{"compound": "WMoS3Se", "space_group": "P3m1, #156", "method": "r2SCAN+D3(BJ)", "a [angstrom]": 3.201, "cell parameter along the c axis [angstrom]": 12.52}
{"compound": "In3Al3P2Sb4", "space_group": "P3m1, #156", "system": "Si_P (next to 4 Al), 16.7% Si doping", "method": "DFT (PBE)", "a [angstrom]": 4.370, "cell parameter along the c axis [angstrom]": 21.68, "⟨d⟩ from the doped site to its 4 NNs [angstrom]": 2.554, "lattice volume change on a per-atom basis [%]": -0.004}